Simulation summary

| formula | space group | system | theory | remark | result |
|---|---|---|---|---|---|
| SnReTe4 | P3m1 | - | DFT-LDA | - | density of states within about 0.2 eV of the Fermi level 0.858 states/eV per atom |
| ZrTi4N5 | I4/m | +1.2% uniaxial strain along [100] | DFT (PBE) | - | density of states within about 0.2 eV of the Fermi level 0.442 states/eV per atom; energy relative to the unstrained cell 2.018 meV/atom; uniaxial stress, positive in tension 5.330 GPa |
| cubic SrVO3 | Pm-3m | +1% biaxial strain in the (111) plane | PW91 | - | density of states within about 0.2 eV of the Fermi level 0.324 states/eV per atom; largest spin moment on one atom 0.000 μB |
| Ru | Im-3m | - | r2SCAN meta-GGA | - | density of states within about 0.2 eV of the Fermi level 1.805 states/eV per atom; mean Fermi velocity 3.946 10⁵ m/s; energy relative to the hcp structure 652.4 meV/atom |
| B11 ZrAg | P4/nmm | - | r²SCAN+rVV10 | - | density of states within about 0.2 eV of the Fermi level 0.540 states/eV per atom; mean Fermi velocity 5.032 10⁵ m/s |
| IrPt2 | Immm | - | DFT (PBE) | doubtful: the average over energy may be far from the value at the Fermi level itself, and can even change the other way | density of states within about 0.2 eV of the Fermi level 1.726 states/eV per atom |
| TaTi3Si4 | Pmmm | -2% uniaxial strain along [001] | DFT (PBE) | - | density of states within about 0.2 eV of the Fermi level 0.598 states/eV per atom |
| PdPt3Si4 | Pm | - | DFT (PBEsol) | - | density of states within about 0.2 eV of the Fermi level 0.243 states/eV per atom |